DFT results

Crystal	Space group	Case	Theory	Remark	Average in-plane normal stress (+ tensile, − compressive) [GPa]
InGa3N3Sb	Cm	+1.2% biaxial strain in the (001) plane	GGA-PBEsol	-	0.996
orthorhombic Al₂TiO₅ (aluminum titanate)	Pnnm	+2% equibiaxial strain in (010)	r²SCAN	-	5.518
tetragonal Lu₄CuIn₃	P4/mmm	+0.8% equibiaxial strain in (001)	GGA-PBEsol	-	0.672
monoclinic CdAl₂O₄ (cadmium aluminate)	P2₁/m	+2% equibiaxial strain in (001)	r²SCAN	-	5.908
YCu2Sn2	P4/nmm	+2% biaxial strain in the (001) plane	HSE	-	2.236
tetragonal Ca₂NiAu₃Ga₄	P4̄m2	+3.6% equibiaxial strain in (100)	HSE	-	2.422
tetragonal FeCo₂Ni	I4̄m2	-0.8% equibiaxial strain in (001)	r²SCAN	-	-1.229
tetragonal SrCu₂O₂	I4₁/amd	+1.5% equibiaxial strain in (100)	GGA-PBEsol	doubtful	2.580
orthorhombic Nb₃SnC	Cmcm	+1% equibiaxial strain in (100)	GGA-PBEsol	-	1.798
orthorhombic Pt₅PdCo₆	Immm	+2.4% equibiaxial strain in (001), other strain components zero	PET-OMat-S (machine-learned potential)	-	8.608
Al4CO4	Cmc21	+2% biaxial strain in the (001) plane, other dimensions held	GGA-PBEsol	-	5.951
orthorhombic HgPb₃Se₂Te₂	Cmmm	-1.2% equibiaxial strain in (010)	GGA-PBEsol	-	-1.697
orthorhombic Na₂CuSbS₄	Amm2	+3% equibiaxial strain in (001)	GGA-PBEsol	-	0.886
monoclinic SnSi₃O₈	C2	+4.5% equibiaxial strain in (001), other strain components zero	MACE-MPA-0+D3(BJ) (machine-learned potential)	-	0.899